a mean-field microkinetic model on rev-vdW-DF2 (worse than guessing on published processes) gives Rh thermal ALD on Rh(111) with a RhCp(C2H4)2–NH3–H2 pulse sequence (doses: 10 Pa for 2 s then 100 Pa for 10 s then 100 Pa for 10 s, with 5 s purges) (remark: this model missed its lab check; the model has no sink for the precursor's carbon, so any that stays limits growth; no growth of Rh, with solid C favoured; that may be false, as this functional puts deposition too far uphill) a net number of Rh atoms deposited per unit area per cycle at 200 °C of 0.11 atoms/nm².
HSE06 on r2SCAN geometries predicts that a Zn atom (neighbours O at 1.97, 1.98, 2.04, 2.06 and 2.15 Å; nearest metal Zn at 2.81 Å; 3.72 Å from the defect) at interstitial H (charge 0; as H on metal; nearest metals Zn at 1.8 Å, Zn at 1.8 Å, In at 3.6 Å, In at 3.6 Å and Zn at 3.6 Å) in amorphous ternary oxide containing indium and zinc in a mole ratio of 1 to 1 (remark: a learned potential made the glass; the isotropic part lacks core polarization; this form is never the stable one in HSE06) has an A_iso(⁶⁷Zn) of -5.2 MHz, a ⁶⁷Zn hyperfine principal value (smallest in magnitude) of -4.3 MHz, a ⁶⁷Zn hyperfine principal value (intermediate in magnitude) of -5.4 MHz and a ⁶⁷Zn hyperfine principal value (largest in magnitude) of -5.9 MHz.
HSE06 on r2SCAN geometries predicts that the intrinsic I2 fault on the (0001) plane in ZnO (space group P63mc) (compressed by 3% perpendicular to the plane, with the work term for that constant stress included, periodic images 51 Å apart) (remark: not checked against measurements) has a computed bandgap narrowing of 0.103 eV, a VBM shift relative to the perfect crystal of 0.059 eV, an E_CBM − E_CBM(perfect crystal) of -0.044 eV and a computed band gap of the perfect crystal of 2.648 eV.
RPBE predicts that S at the Σ9 (221)[1-10] symmetric tilt grain boundary in fcc Ir (one solute atom per 0.89 nm²) (remark: only its sign in r2SCAN was checked against measurements) has a Rice-Wang change in work of separation per solute atom, solute left in its as-cleaved position (negative if embrittling) of -2.33 eV.
DFT-r2SCAN predicts that an O atom (bonded to 2 In and 1 Ga; 3.94 Å from the defect) at interstitial H (charge +1; as a hydroxyl; nearest metals Zn at 2.5 Å, In at 2.6 Å, In at 2.7 Å, In at 2.9 Å and In at 3.2 Å) in amorphous InGaZnO_x (In/Ga/Zn molar ratio 2/1/1) (remark: not checked against measurements; a learned potential made the glass; without the cell's charged background, about 0.2 eV higher per unit of positive charge; with the core hole its sign may differ) has an O 1s binding energy shift in the initial-state approximation, relative to the O mean in the pristine film of 0.01 eV and a defect-induced initial-state shift in the O 1s binding energy of the same atom of 0.14 eV.
rev-vdW-DF2 gives a vertical heterostructure of WSe2, MoSe2 and WSe2 monolayers stacked AbA CaC AcA from the bottom up (sites labeled bottom to top, uppercase for anions and lowercase for cations, strained to the same lattice parameter) (remark: not checked against measurements) a vertical distance between the adjacent surface atomic planes of layers 1 and 2, counted from the bottom of 3.172 Å and a vertical distance between the adjacent surface atomic planes of layers 2 and 3, counted from the bottom of 3.168 Å.
r2SCAN ΔSCF gives an In atom (with a share of the trapped electrons; neighbours O at 2.17, 2.22, 2.28 and 2.42 Å; nearest metal Zn at 2.64 Å; 1.41 Å from the defect) at an O vacancy (charge 0; the missing O was bonded to 2 In and 2 Zn; nearest metals In at 1.4 Å, Zn at 2.0 Å, Zn at 2.0 Å, Zn at 3.3 Å and Ga at 3.3 Å) in amorphous InGaZnO4 (cooled at 270 K/ps) (remark: not checked against measurements; a learned potential made the glass; the structure isn't a minimum in HSE06; includes a lasting rearrangement of the glass) an In 3d XPS binding energy shift vs. the mean over In atoms in the defect-free film of -0.22 eV.
r2SCAN on HSE06 geometries gives the vacancy–hydrogen complex (V_O–H_i) in HfSiO4 (space group I41/amd) (charge 0, spin 1/2, about Cs symmetry, nucleus: Si with 4 O at 1.62 Å, 7.27 Å from the atom with the most spin) (remark: this charge is never the stable one; the isotropic part lacks core polarization) a ²⁹Si Fermi contact term of -15.7 MHz and an A_dip(²⁹Si) (A∥ = A_iso + 2A_dip) of -0.79 MHz.
PBEsol on r2SCAN+rVV10 geometries predicts that a free-standing (110) slab of tetragonal (P42/nmc) HfO2 with 6 cation layers (top and bottom surfaces each with 2 H2O added per 26 Å², Miller indices of the 3.6 × 3.6 × 5.2 Å cell) (remark: not checked against measurements) has a parent bulk phase energy with the monoclinic (P21/c) bulk set to zero of 134.8 meV per cation.
r2SCAN-D4//ωB97X-D3(BJ) predicts that gaseous RuI(CO)4 (name: tetracarbonyliodoruthenium) (remark: not checked against measurements) has an ionisation energy (vertical) of 7.73 eV, an AIE of 7.61 eV and an electron affinity E(optimized neutral) − E(optimized anion) of 2.89 eV.
PBEsol ΔSCF on r2SCAN+rVV10 geometries gives a C atom (bonded to H and 2 C, and to Ru and Al of the surface; one of 2 alike) of intact adsorbed (benzene)(1,3-cyclohexadiene)ruthenium on bare RuAl(110) (coverage 1.00 per nm²) (remark: not checked against measurements; partly dissociated, with a bond stretched by over 18%; at best metastable, as a reacted form is lower) a core-level C 1s binding-energy shift (relative to C bonded to H, 2 C and Ru in gaseous Ru(C6H6)(chd), 1.41, 1.42 and 2.24 Å from its heavy neighbours, after adding the adsorbate-free surface's work function) of -1.08 eV.
r2SCAN+rVV10 predicts that a single Au atom adsorbed on clean TiN(100) (remark: this method missed its lab check on metal adatoms; the program warned about an electronic state) has an adatom adsorption energy, E_ads = E(slab+atom) − E(slab) − E(atom) of -2.789 eV.